Computed values

Formula; System; Functional; Remark; Electron affinity [eV]
SeTeW; ultrathin sheet, -0.5% biaxial strain in its plane; HSE; doubtful; 3.7
SiP; sheet, on the lattice of GeP; GGA-PBEsol; -; 4.2
Sc2SeTe2; ultrathin sheet; SCAN; -; 4.6
GaTe; sheet, -0.75% biaxial strain in its plane; GGA-PBE; -; 3.8
SnBiSbSe4; sheet; DFT-LDA; doubtful; 5.2
SSeZr; ultrathin sheet; HSE; doubtful; 4.9
PbSe2Zn; ultrathin sheet, +3% biaxial strain in its plane; PBE0@PBE; doubtful; 5.0
GeSb2Te4; ultrathin sheet, +2% uniaxial strain along a shortest lattice vector; HSE; doubtful; 4.4